Computed values

According to TPSSh, GaAlB2N4 (space group Cm) ((100) plane strained biaxially by -1.6%) has a calculated minimum direct band gap of 4.891 eV.

According to PBEsol, Fr3Cs3H2Br4 (space group C2/m) has a Debye temperature from elastic wave velocities of 103.8 K.

According to LDA, Al6As5Sb (space group C222) (remark: doubtful: it includes the strain energy of another functional's geometry) has a heat of formation of -0.40 eV per atom.

At the PBEsol level, Na2Cu2TiTe4 (space group C2/m) shows a frequency of the lowest Γ-point optical mode (negative values denote imaginary frequencies) of 23.82 1/cm.